First-principles data

## atomic H adsorbed on Ru(0001) precovered with 23.6 B per nm², 1.02 nm² cell
rev-vdW-DF2 results
remark: the layer has a lower arrangement that the search missed; the search may have missed a lower arrangement of the layer
shortest bond from adsorbate H to surface B: 1.35 Å

## Re (P63/mmc), Fe in solid solution
DFT (r2SCAN) results
remark: this method missed its lab check on differences between solutes
equilibrium activation energy of diffusion by vacancies, from its most stable site: 4.76 eV

## zinc-blende GaP, P vacancy defect, net spin 1 μB at charge 0 and 0 μB at charge -1
hybrid DFT (HSE06) results
remark: one charge is never the lowest (negative U); such barriers missed their lab check, and real ones can be far lower
Marcus capture barrier (electron capture at charge 0): 0.26 eV
Marcus capture barrier (hole capture at charge -1): 0.11 eV

## InAlP2 (P-4m2), interstitial Mn, with the pure elements as reservoirs
r²SCAN with HSE06 band edges results
remark: a lower state may be missing; not checked against measurements
formation energy with Fermi level in mid gap: 1.21 eV
most stable charge with Fermi level in mid gap: 2 e

## a-In-Ga-O (cation ratio In:Ga = 1:5), Ga atom (neighbours O at 1.81, 1.87 and 1.88 Å; H at 1.62 Å; nearest metal Ga at 3.09 Å; 1.62 Å from the defect) at an O vacancy holding two H (charge +2; as one H on metal and a hydroxyl; the missing O was bonded to 1 In and 2 Ga; nearest metals Ga at 1.8 Å, Ga at 1.9 Å, In at 2.5 Å, Ga at 3.2 Å and Ga at 3.6 Å)
DFT (r2SCAN) results
remark: such values missed their lab check; a learned potential made the glass
quadrupole coupling C_Q of ⁷¹Ga: 14.5 MHz
field-gradient asymmetry η: 0.87

## Ge (Fd-3m), interstitial germanium atom at a pure-edge Lomer dislocation, Burgers vector 1/2⟨110⟩, line along ⟨110⟩, glide plane (001), core structure: 5/7 ring, one defect per 16.1 Å of line
dielectric-dependent r²SCAN hybrid on r²SCAN geometries results
remark: the same calculation in r2SCAN missed its lab check in Si; an electronic state is unsure; the crystal between the cell's cores is strongly sheared
binding energy to the dislocation (positive if they attract, Fermi level 12% of the way up the gap, charge 0 at the core and +2 in the bulk): 1.89 eV

## single nickel atom on the (0001) face of zinc
transition-state theory on r²SCAN+rVV10 results
remark: this method missed its lab check on barriers; the adatom is partly embedded, or the surface buckles under it; the prefactor is assumed, and may be tenfold off; only a scale, as the barrier is under 3 kT
rate per path of hopping in the easiest direction (25 °C): 2.1e+12 s⁻¹
rate per path of hopping in the easiest direction (100 °C): 3.3e+12 s⁻¹
rate per path of hopping in the easiest direction (250 °C): 5.9e+12 s⁻¹
rate per path of hopping in the easiest direction (400 °C): 8.7e+12 s⁻¹

## a-Na2Si2O5, reaction Na-O + H2 → Na-H + H-O of one molecule with one Na-O bond, at one 2.34 Å bond picked for a low transition state and for a low product, with the attacked Na bonded to 4 O, and the leaving O to 1 Si and 3 Na at angles of 101°, 104° and 135° to the bond
rev-vdW-DF2 on r²SCAN+rVV10 geometries results
remark: barely checked against measurements; a learned potential made the glass; other bonds change too; probably about 0.2 eV too low, to judge by coupled cluster on molecules; the search is unsure in glasses with a metal; the attacked bond doesn't fully break
transition-state energy (relative to the free gas and the empty glass): 1.04 eV
activation barrier (from the molecule's lowest state beside the bond): 1.13 eV

## reaction cyclo[CHCHCHCHCHCHCHCH]* → cyclo[CCHCHCHCHCHCHCH]* + H* on Al/Cu-terminated η2-CuAl(001) (axes b < c < a)
harmonic transition-state theory on rev-vdW-DF2 results
remark: this method missed its lab check on barriers; a much lower path may exist
log10 of the forward rate constant in s⁻¹ (200 °C): -4.1
log10 of the forward rate constant in s⁻¹ (300 °C): -1.0
log10 of the forward rate constant in s⁻¹ (400 °C): 1.2
log10 of the backward rate constant in s⁻¹ (300 °C, per site at unit coverages): 3.6
log10 of the reaction probability per collision from the gas (300 °C): 0.0

## reaction Rh(CH2CHCHCH2)(Cp)* → Rh(CH2CHCHCH2)* + (Cp)* on Rh(111) precovered with 1.9 (Cp) per nm², 1.57 nm² cell
harmonic transition-state theory on rev-vdW-DF2 results
remark: this method missed its lab check on clean surfaces' barriers; an adsorbate's ring lies on the surface, and has nearly left its metal; an adsorbed state may be short-lived; no saddle, as the path falls straight to the products; may be too fast, as any rise to the separated fragments isn't counted
log10 of the forward rate constant in s⁻¹ (200 °C): 13.0
log10 of the forward rate constant in s⁻¹ (300 °C): 13.0
log10 of the forward rate constant in s⁻¹ (400 °C): 12.9

## stepped Si(001)-(2×1) with rebonded SB steps, H-terminated except at the reaction site, reaction In(CH3)3(g) → In(CH3)2* + CH3* (dissociative adsorption) at two neighbouring rebonded atoms at a step's foot (bare Si and bare Si), 4.73 nm² cell
rev-vdW-DF2//r²SCAN+rVV10 results
remark: r2SCAN+rVV10 missed its lab check on barriers; a barrierless path may exist; a lower path may exist
activation barrier (from the adsorbed state): 0.25 eV
transition-state energy (relative to the separated reactants): -0.57 eV
reverse barrier: 2.65 eV
overall barrier (largest rise from any state to a later one): 0.25 eV

## wurtzite AlN (P63mc), H-Sc pair (H_{i}–Sc_{Al}), charge 0, spin 1/2, about Cs symmetry, nucleus: Sc with 1 H at 2.03 Å and 4 N at 2.05 to 2.11 Å, part of the defect, 2.03 Å from the atom with the most spin
DD-PBE0 on HSE06 geometries results
remark: not checked against measurements; this charge is never the stable one
quadrupole coupling eQVzz/h of ⁴⁵Sc: -16.1 MHz

## P migration along the Σ5 (310)[001] symmetric tilt grain boundary in fcc Ir
RPBE results
remark: the same calculation in r2SCAN missed its lab check
energy of the substitutional P above the most stable state of P there: 0.69 eV
energy of the P interstitial or interstitialcy above the most stable state of P there: 0.00 eV

## β-Si3N4(0001) with respective NH2 and NH surface densities of 6.0 and 6.0 nm⁻², reaction N-H* + InEt3 → N-InEt2* + C2H6 (first ligand exchange), 1.50 nm² cell
rev-vdW-DF2//r²SCAN+rVV10 results
remark: not checked against measurements
adsorption energy before reaction (negative if bound): -1.06 eV
reaction energy (from the separated reactants to the separated products): -0.91 eV
reaction energy (from the separated reactants to the separated products, at the best site found): -1.20 eV
reaction energy (from the separated reactants to the adsorbed products, before desorption): -1.16 eV
desorption energy of the gaseous product: 0.25 eV

## alpha-quartz SiO2, vacancy-Zr pair (Vac_{Si}–Zr_{Si}), net spin 0 μB at charge 0 and 1 μB at charge -1
r²SCAN + one-dimensional multiphonon theory with HSE06 coupling results
remark: a lower electronic state was found; the carrier changes its orbital on the way; one vibration describes it poorly; near or past the s-wave limit, so it only shows fast capture; such values missed their lab check badly, and real capture can be far faster
direct multiphonon capture cross-section at 300 K (hole capture at charge -1): 6.5e-12 cm²

## vaporization of 1/4 Cu4(O2CCF3)4(s) as CuC2F3O2(g), molecular crystal, space group P21/c, 4 formula units per primitive cell, an ordered model of a disordered crystal
rev-vdW-DF2 results
remark: this method missed its lab check on differences between like compounds; this functional's sublimation energies depend on the pseudopotentials
static sublimation energy (no vibrations): 254.5 kJ/mol
sublimation enthalpy at 298 K (estimated as the static energy minus 2RT): 249.5 kJ/mol

## gas-phase dissociative ionization e⁻ + Hf(SiH3)(NMe2)3 → Hf(NMe2)3⁺ + SiH3 + 2 e⁻
ωB97M-V//ωB97X-D3(BJ) results
remark: not checked against measurements
thermochemical threshold energy at 0 K: 8.43 eV

## an adatom of Li on free-standing monolayer 1T-HfS2
hybrid DFT (HSE06) results
remark: a carrier spreads over the cell; such sites, shapes and spins missed their lab check
net spin moment (charge 0): 1 μB
distance from the Li atom to its nearest neighbour, S (charge 0): 2.39 Å
height of the Li atom above the sheet's outer atomic plane (charge 0): 1.20 Å
Bader charge of the Li atom (charge 0): 0.90 e

## Al3Sc (Pm-3m), L12 structure, in hydrostatic tension
DFT-PBEsol results
remark: not checked against measurements; in r2SCAN an instability sets in before the peak
ideal hydrostatic tensile strength (first peak of the true stress): 15.2 GPa
engineering mean linear strain at the peak stress: 16 %

## Hf0.5Zr0.5O2/SiO2 (IL)/Si(001), interstitial H (charge -1; 4.4 Å into the amorphous Hf0.5Zr0.5O2 from the SiO2/Hf0.5Zr0.5O2 interface nearest the channel's lower face; nearest its centre are H at 0.0 Å, Hf at 2.0 Å and Hf at 2.1 Å) in a stack
PBEsol on HSE06 geometries results
remark: atoms' shifts narrowly missed their lab check; one small model of the interface; includes a wider rearrangement of the stack
initial-state O 1s binding-energy shift caused by the defect (one atom 2.7 Å from the defect's centre): -0.01 eV
initial-state O 1s binding-energy shift caused by the defect (one atom 2.8 Å from the defect's centre): -0.05 eV
initial-state O 1s binding-energy shift caused by the defect (one atom 2.9 Å from the defect's centre): -0.13 eV
initial-state O 1s binding-energy shift caused by the defect (one atom 3.0 Å from the defect's centre): -0.09 eV
initial-state O 1s binding-energy shift caused by the defect (one atom 3.5 Å from the defect's centre, the lower in value of 2 sorts there): -0.24 eV
initial-state O 1s binding-energy shift caused by the defect (mean over 2 atoms 3.5 Å from the defect's centre, the higher in value of 2 sorts there): -0.08 eV

## 3C-SiC, Si-site Pt, 3C polytype, charge +1, spin 1/2, about C1 symmetry
r²SCAN on HSE06 geometries results
net spin on all the C atoms: 0.58 electrons
net spin on all the Pt atoms: 0.27 electrons
net spin on all the Si atoms: 0.15 electrons

## a Si vacancy near the interface of Si4O5N2 on Si(001), 1.0 Å into the Si from interface 1
TASK results
remark: one site in one model; shallow levels aren't counted
stable charge with the Fermi level at the VBM of Si: 1 e
stable charge with the Fermi level at the CBM of Si: 0.00 e

## W(110), with half a layer of O in threefold hollows (2×1), after adsorbing 14.2 Cl per nm², reaction HCl(g) → Cl(surface) + 1/2 H2(g), 1.13 nm² cell
rev-vdW-DF2//r²SCAN+rVV10 results
remark: r2SCAN+rVV10 missed its lab check; a rebuilt layer, which a real surface needn't reach
mean reaction energy (from zero up to this coverage): -0.55 eV

## cubic Y2O3 (Ia-3), F on O's site, net spin 1 μB at charge 0 and 0 μB at charge -1, in a metastable form at charge 0
DD-r²SCAN results
remark: it has rearranged away from the named sites; such values missed their lab check
relaxation energy (charge 0, from the geometry of charge -1): 0.86 eV
Huang Rhys factor (charge 0, from the geometry of charge -1): 20
effective phonon energy (charge 0, along the 0/-1 configuration coordinate): 35 meV
relaxation energy (charge -1, from the geometry of charge 0): 0.83 eV
Huang Rhys factor (charge -1, from the geometry of charge 0): 19
effective phonon energy (charge -1, along the 0/-1 configuration coordinate): 35 meV

## the gas-phase ligand exchange HfHI3 + AlH3 → HfH2I2 + AlH2I
collision-limit rate theory on PBE0-D3(BJ)//ωB97X-D3(BJ) results
remark: not checked against measurements; no saddle was found, and the real rate may be far lower; the pair may be trapped as a complex
log10 of an upper bound on the rate constant in cm³ molecule⁻¹ s⁻¹ (100 °C, high-pressure limit): -14.8
log10 of an upper bound on the rate constant in cm³ molecule⁻¹ s⁻¹ (200 °C, high-pressure limit): -13.3
log10 of an upper bound on the rate constant in cm³ molecule⁻¹ s⁻¹ (300 °C, high-pressure limit): -12.3
log10 of an upper bound on the rate constant in cm³ molecule⁻¹ s⁻¹ (400 °C, high-pressure limit): -11.5

## bare cubic TaN(100), distorted, surface Ta atom (bonded to 5 N, and to C of the adsorbate; 0.6 Å below the adsorbate-free surface's top heavy atom) beside intact adsorbed CF3COOH, coverage 0.65 per nm²
PBEsol ΔSCF on r²SCAN+rVV10 geometries results
remark: its lab check passed, but had no case like this; the thin slab distorts; the surface is metastable, as it has a lower form; the slab is probably too thin, so it may be 0.4 eV off
core-level Ta 4f7/2 binding-energy shift (relative to the substrate's own line): -0.52 eV

## SiCl adsorbed on Si/Ti-terminated Ti5Si3(0001), 1.44 nm² cell
optB88-vdW//rev-vdW-DF2 results
remark: not checked against measurements
mean formation energy per adsorbate (8.3 per nm², against SiH4(g), HCl(g) and H2(g)): -1.35 eV
mean formation energy per adsorbate (10.4 per nm², against SiH4(g), HCl(g) and H2(g)): -1.15 eV

## amorphous Ga-Zn oxide (Ga:Zn = 1:5), O atom (neighbours Zn at 1.96 Å (which has 4 O), Zn at 1.97 Å (3 O), Zn at 2.05 Å (4 O), Zn at 2.09 Å (4 O); 2.95 Å from the defect) at an O vacancy (charge 0; the missing O was bonded to 2 Ga and 1 Zn; nearest metals Ga at 1.6 Å, Ga at 1.8 Å, Zn at 2.5 Å, Zn at 3.0 Å and Zn at 3.4 Å)
LAK with a full core hole on r²SCAN geometries results
remark: such values missed their lab check; a learned potential made the glass
shift of the onset of the O K-edge absorption (relative to the same atom without the defect): -0.08 eV
shift of the centroid of the O K-edge absorption (relative to the same atom without the defect): -0.01 eV

## baddeleyite-type HfO2, F-Ca pair (F_{i}–Ca_{Hf}), charge -3, atom: Ca with 7 O at 2.23 to 2.47 Å and 1 F at 2.47 Å, part of the defect
PBEsol ΔSCF on r²SCAN geometries results
remark: such values missed their lab check, which had only other elements
core-level Ca 2p binding-energy shift (relative to Ca on Hf's site at charge -2): 0.17 eV

## single yttrium atom on the (111) face of platinum
DFT-PBEsol results
remark: the same calculation in r2SCAN+rVV10 missed its lab check on metal adatoms
adsorption energy from the free atom (negative if bound): -7.575 eV

## amorphous HfO2 on monolayer MoS2, Hf atom (bonded to 7 O at 2.01 to 2.73 Å; 2.5 Å from the defect's centre; 5.3 Å into the amorphous HfO2 from the interface) at an O vacancy (charge +2; 5.1 Å into the amorphous HfO2 from the interface) in a stack
HSE06 on HSE06+D3(BJ) geometries results
remark: one small model of the interface; includes a wider rearrangement of the stack
intrinsic-atomic-orbital (IAO) charge of Hf (ground state): 1.51 e

## (110) In0.5Ga0.5As capped with Al2O3, As atom (bonded to 2 Ga at 2.52 to 2.56 Å, 1 As at 2.57 Å and 1 In at 2.78 Å; 1.8 Å from the defect's centre; 1.4 Å into the In0.5Ga0.5As from the interface) at an As dangling bond (backed by two Ga and one In) with added F (charge 0; 0.3 Å into the amorphous Al2O3 from the interface) in a stack
r²SCAN ΔSCF on HSE06 geometries results
remark: atoms' shifts narrowly missed their lab check; one small model of the interface; the alloy is an ordered stand-in; the passivant doesn't stay bonded at the defect; the defect has rebonded away from its first site
core-level As 3d binding-energy shift (relative to the mean line inside the In0.5Ga0.5As without the defect): 0.35 eV